Simulation summary

At the PBEsol+U level, ReMo3O12 (Im-3m, No. 229) shows a volume per atom of 13 Å³/atom.